Simulation summary

1. HfTi2PtAu2Al3 (Amm2): GGA-PBEsol enthalpy of formation -0.70 eV atom⁻¹
2. InGa2AlSb2As2 (Cm): LDA (remark: doubtful: it includes the strain energy of another functional's geometry) enthalpy of formation -0.18 eV atom⁻¹
3. K2Na2STe (P4mm): GGA-PBEsol enthalpy of formation -1.01 eV atom⁻¹
4. Sc6SiGe2Se3 (C2/m): SG4 enthalpy of formation -1.27 eV atom⁻¹